[r2SCAN] SmPdAl in Pnma: mean atomic volume = 20.5 Å3/atom
[r2SCAN] Li2La3CmSb2O12 in P1: fully spin-polarised energy range at the top of the valence band = 0.52 eV, opposite-spin conduction band edge above the CBM = 0.06 eV
[r2SCAN+rVV10] Cs2NbCl5F in I4mm: m_e* (∥ ab) = 5.9 m₀, electron effective mass along c = 3.1 m₀
[r2SCAN] Sc5ON4 in Immm: reflectance dip wavelength = 670 nm, R at the reflectance dip = 2 %
[r2SCAN+rVV10] C6H4KNO3 in P2_1/c: number of electrons in occupied 3p states per K atom = 6.0, band center ε_3p − E_VBM of occupied K states = -12.20 eV, number of electrons in occupied 2p states per C atom = 2.7, band center ε_2p − E_VBM of occupied C states = -4.84 eV, number of electrons in occupied 2p states per O atom = 4.5, band center ε_2p − E_VBM of occupied O states = -3.52 eV
[r2SCAN] Ni3VSeS3 in R3m: average volume of nickel atoms by Bader partitioning = 13.1 Å^3, average volume of vanadium atoms by Bader partitioning = 9.1 Å^3, average volume of selenium atoms by Bader partitioning = 27.2 Å^3, average volume of sulfur atoms by Bader partitioning = 24.0 Å^3
[r2SCAN] Ni4Cu3In in Pmma: E_form = 0.03 eV atom⁻¹
[r2SCAN] KEuPO4 in Pnma: fully spin-polarised energy range at the top of the valence band = 4.64 eV, opposite-spin conduction band edge above the CBM = 0.35 eV
[r2SCAN shifted to the HSE06 gap] NaYZrS4 in P2/m: RI (long-wavelength limit) = 2.43, electronic contribution to the dielectric constant = 5.90, optical constant n at 589 nm = 2.67, optical anisotropy Δn in the long-wavelength limit = 0.298, 589 nm birefringence = 0.436, direct optical absorption onset E_onset at 1 μm⁻¹ = 3.02 eV
[r2SCAN] TiTaNbW in Cmm2: fractional change in magnetic moment per fractional change in volume = 4.52, bulk modulus (K) = 182 GPa
[HSE06] VP2O7 in C2/c: largest magnitude of the magnetisation integrated over one V-centred atomic sphere = 0.72 Bohr magnetons, largest magnitude of the magnetisation integrated over one O-centred atomic sphere = 0.12 Bohr magnetons
[r2SCAN] Sc2MgZn5 in Amm2: density of states at the Fermi level = 0.46 per eV per atom
[r2SCAN+rVV10] Cs2RbSb2Br9 in P-3m1: mean atomic volume = 36.3 Å3/atom
[HSE06] Li2PaTiS4 in P2/m: computed band gap E_g = 0.69 eV
[r2SCAN] Zr2AlSi2 in Immm (remark: metallic, and in good metals electrons carry most of the heat): carrier thermal conductivity at room temperature according to the Wiedemann–Franz law = 32 W m-1 K-1, B/G = 1.63, speed of sound (longitudinal) = 7.03 km s⁻¹, v_t = 4.08 km s⁻¹, Debye-averaged speed of sound = 4.53 km s⁻¹, Debye temperature (Θ_D) = 523 K, minimum lattice thermal conductivity = 1.3 W m-1 K-1
[r2SCAN] Ni3VTe2S2 in Cmm2: orbital-resolved DOS at E_F for Ni 3d (eV⁻¹ per Ni atom) = 0.95, orbital-resolved DOS at E_F for V 3d (eV⁻¹ per V atom) = 0.68, orbital-resolved DOS at E_F for Te 5s (eV⁻¹ per Te atom) = 0.007, orbital-resolved DOS at E_F for Te 5p (eV⁻¹ per Te atom) = 0.54, orbital-resolved DOS at E_F for S 3p (eV⁻¹ per S atom) = 0.29